PBE run on Mg3Zn5O8 in Pm (remark: doubtful: the differences between the cells may be largely numerical noise or rounding) finished: electron effective mass m* = 0.24 m₀
HSE06 run on ZrNBr, sheet, +1% biaxial strain in its plane finished: conduction band minimum below the vacuum level = 4.30 eV
LDA run on indium fluoride in Pm-3m, cubic (remark: doubtful; without LO-TO splitting) finished: highest phonon wavenumber at q = 0 (without LO–TO splitting) = 573 cm-1
PBE run on Mo2S2SeTe in P3m1, trigonal (remark: doubtful: it includes the strain energy of another functional's geometry) finished: ΔHf = -0.59 eV atom⁻¹